First-principles data

crystal, space group, case, method, remark, result
3R-copper indium oxide, -, under +2.25% shear between [0001] and [112̄0], r²SCAN+rVV10, -, energy relative to the unstrained cell 0.375 meV/atom; shear stress 0.396 GPa
Ga2Al2NP3, P3m1, -1.5% uniaxial strain along [0001], GGA-PBEsol, -, "energy relative to the unstrained cell 2.389 meV/atom; uniaxial stress, positive in tension -2.821 GPa"
SrMgAg₂In₂, P3̄m1, (0001) plane strained biaxially by +1%, r2SCAN meta-GGA, doubtful, energy relative to the unstrained cell 2.001 meV/atom
double perovskite NaLa₂TaO₆, -, (001) plane strained biaxially by -1.5%, r2SCAN meta-GGA, -, "energy relative to the unstrained cell 4.331 meV/atom; mean in-plane stress, positive in tension -3.227 GPa"